First-principles data

With DFT (PBEsol), we obtain for MnFe3Co2Si2 (P-4m2) a density of 7.767 g cm⁻³, a mean nearest-neighbour distance of 2.394 Å, a mean nearest-neighbour (NN) distance of manganese for a coordination number of 8 of 2.401 Å and a mean nearest-neighbour (NN) distance of iron for a coordination number of 8 of 2.395 Å.